Computed values

A C atom (in C11H24N3Zr; bonded to 3 H, N and Zr) of reacted ZrCp(NMe2)3 (turned into C11H24N3Zr (with H from the slab, on Hf and O)) on hydroxylated monoclinic HfO2(001), with 7.6 bridging OH per nm² (coverage 0.95 per nm²) was studied in HSE06 ΔSCF on r2SCAN+rVV10 geometries (remark: its lab check passed, but had no case like this; other products may be lower), where its C 1s core-level binding energy (CLBE, from the surface's pre-adsorption vacuum level, aligned to one measured peak) equals 290.25 eV.
A C atom (in a molecule with no bond to the surface; bonded to 3 H and Si; one of 2 alike) of intact adsorbed SiMe2Cl2 on amorphous SiO2 with a surface OH density of 4.1 nm⁻² (coverage 0.69 × 10¹⁴ cm⁻²) was studied in PBEsol ΔSCF on r2SCAN+rVV10 geometries (remark: its lab check passed, but had no case like this; one small patch, and a learned potential made the glass; the surface is metastable, as it has a lower form), where its C 1s core-level binding energy (CLBE, from the surface's pre-adsorption vacuum level, aligned to one measured peak) equals 289.94 eV.
A C atom (bonded to 2 H and 2 C; C-C 1.53 to 1.54 Å) of intact adsorbed BuPO3H2 on amorphous Al2O3 with a surface OH density of 7.2 nm⁻² (coverage 0.45 × 10¹⁴ cm⁻²) was studied in HSE06 ΔSCF on r2SCAN+rVV10 geometries (remark: its lab check passed, but had no case like this; one small patch, and a learned potential made the glass; the surface is metastable, as it has a lower form), where its C 1s core-level binding energy (CLBE, from the surface's pre-adsorption vacuum level, aligned to one measured peak) equals 290.61 eV.